We ran DFT (r2SCAN) on monoclinic Al$_3$Zn$_5$P$_4$ (Cm) (remark: doubtful) and found that its energy of mixing from Al2P and Zn2P in the P-3m1 structure is 2.679 meV/atom.